trigonal Re<sub>2</sub>AuZn<sub>2</sub>SbO<sub>14</sub> (P-31c); r²SCAN+rVV10; density 6.51 g/cm³; energy above competing phases 75 meV/atom; cohesive energy 4.67 eV/atom
cubic RuCoY<sub>2</sub> (Fm-3m); r2SCAN meta-GGA; volume 19.7 Å³ per atom
pyrochlore Ta<sub>2</sub>Cd<sub>2</sub>O<sub>7</sub>(1 0 0) surface; r²SCAN+U (remark: may be polar); surface energy 1.54 J/m²
orthorhombic Be<sub>4</sub>TeSe<sub>3</sub>(1 0 0) surface (Pmm2); r²SCAN+rVV10; surface energy 0.63 J/m²
phenakite-type GaLiGeO<sub>4</sub>; r2SCAN meta-GGA; shear modulus 36 GPa; Young's modulus 96 GPa
monoclinic SnCdLi<sub>2</sub>S<sub>4</sub> (C2/m); HSE06 hybrid DFT; calculated least direct gap 2.72 eV; calculated band gap with spin-orbit coupling 2.72 eV [experiment: SnCdLi2S4 (Pmn21): optical gap = 3.26 eV (diffuse-reflectance spectroscopy); SnCdLi2S4 (orthorhombic, Pmn21): band gap = 3.26 eV]
orthorhombic WTiN<sub>3</sub> (Cmcm); DFT (PBEsol); bulk modulus 300 GPa
orthorhombic HfK<sub>2</sub>O<sub>3</sub> (Pnma); r2SCAN meta-GGA; formation energy -2.74 eV per atom
orthorhombic ZnCu<sub>4</sub>Ni(1 1 3) surface (Pmma); r2SCAN meta-GGA; adsorption energy of whole H2 in r2SCAN -0.45 eV
tetragonal ZnSrAsF (P4/nmm); the study of doping limits (r²SCAN, against HSE06's band edges); n-type doping limit below the conduction-band bottom 0.26 eV
MnCo2Si3 (Cmmm), (131) surface; r2SCAN meta-GGA; surface energy 1.33 J/m²
orthorhombic Al<sub>8</sub>Ca<sub>3</sub>Na<sub>2</sub>Te<sub>16</sub> (P222); r2SCAN meta-GGA; net magnetic moment 0.00 μB per atom
BiAlTeO6 (P-31c); HSE06 hybrid DFT; calculated least direct gap 4.00 eV
rhombohedral Rh<sub>3</sub>Y (R-3m); r2SCAN meta-GGA; net magnetic moment 0.00 μB per atom
monoclinic SiAs<sub>2</sub>O<sub>7</sub> (P2<sub>1</sub>); r2SCAN meta-GGA; bulk modulus 82 GPa
monoclinic Zn<sub>8</sub>Ni<sub>3</sub>Ca (C2); r2SCAN meta-GGA; density 7.12 g/cm³; energy above competing phases 43 meV/atom; cohesive energy 2.55 eV/atom; states at Fermi level 0.45 per eV per atom
rhombohedral Zn<sub>15</sub>OsC<sub>16</sub>O<sub>48</sub> (R-3); r2SCAN meta-GGA; net magnetic moment 0.00 μB per atom
RbAuSn15Te15 (P1); r2SCAN meta-GGA; net magnetic moment 0.00 μB per atom
cubic Ni<sub>3</sub>La<sub>3</sub>Sb<sub>4</sub> (I-43d); r2SCAN meta-GGA; shear modulus 31 GPa; Young's modulus 81 GPa
rhombohedral GaCu<sub>3</sub>Mg<sub>2</sub>(10-17) surface (R-3m); r2SCAN meta-GGA; surface energy 1.43 J/m²
hexagonal MoZr<sub>7</sub>B<sub>16</sub> (P6/mmm), isolated Mo solute atom; r2SCAN meta-GGA; heat of solution of the dopant -0.64 eV; heat of solution of the dopant at saturation 0.70 eV; change of volume by one atom of the dopant -5.4 Å³; binding energy of the dopant with a vacancy 0.84 eV
monoclinic Sn<sub>2</sub>AlLiS<sub>4</sub> (P2<sub>1</sub>); HSE06+D3; net magnetic moment 0.00 μB per atom
tetragonal Ga<sub>6</sub>PtLa(1 1 2) surface (P4/mmm); r2SCAN meta-GGA; work function 4.35 eV
rhombohedral Al<sub>7</sub>Ga<sub>2</sub>Fe<sub>35</sub>Si<sub>26</sub> (R-3); r2SCAN meta-GGA; density 6.86 g/cm³; energy above competing phases 27 meV/atom; states at Fermi level 0.27 per eV per atom